Simulation summary

formula	symmetry	case	theory	remark	result	measured
CoScLiH<sub>5</sub>	P4/nmm, no. 129	-	PBE	-	calculated HOMO-LUMO energy gap ΔE<sub>HL</sub> 0.200 eV	-
CdI2-type hafnium diselenide	-	2D form, thickness 1 layer	PBE+D3(BJ)	-	electron effective mass 0.31 m0	-
Co4Al3Fe	Im-3m	-	PW91	-	net spin moment 0.63 μ_B/atom	-
wurtzite indium nitride(10-10)	P6<sub>3</sub>mc, no. 186	6.1-Å-thick slab	HSEsol	-	calculated lowest direct bandgap 1.338 eV	bulk InN (wurtzite, P63mc): band gap 0.7 eV (298 K, approximate)
AgLiF<sub>2</sub>	Pmn2<sub>1</sub>, no. 31	-	PET-MAD-S 1.6 (machine-learned potential)	-	atomic volume 12.8 Å^3/atom	-
B2 ruthenium monosilicide	-	-	PBEsol	doubtful	DOS within ~0.4 eV of E<sub>F</sub> 0.147 states/eV per atom	-
beta-AuTi<sub>3</sub>	-	copper-on-gold substitution, sublattice concentration 1/8	optB86b-vdW	doubtful: it includes the strain energy of another functional's geometry	substitution energy E<sub>sub</sub> 1.37 eV	-
Al<sub>2</sub>AsSb	R3m, no. 160	-	PBEsol	-	S-wave velocity of the polycrystalline material 2.869 km s⁻¹; Debye temperature from elastic constants 320.7 K	-
PdCo(11-20)	R-3m, no. 166	7.9-Å-thick slab	PBEsol	-	WF 4.66 eV	-
YSc2N3	P-3m1	(10-10) surface, 11.3 Å film	PBEsol	-	surface energy 3.12 J m⁻²	-
PtPd<sub>5</sub>Ge<sub>3</sub>	Amm2, no. 38	-	PET-OMAD-S (machine-learned potential)	-	atomic volume 14.8 Å^3/atom	-
layered alpha-lithium aluminate(11-20)	-	4.2-Å-thick slab	PBEsol	-	valence band maximum below the vacuum level 5.26 eV	-